First-principles data

Task: estimate the r2SCAN result for orthorhombic Be4TeO3 (space group Amm2) (remark: doubtful: the cell and its end members may not have kept one structure).
Answer: enthalpy of mixing ΔH_mix from the P42/mnm end members BeO and BeTe 663.7 meV/atom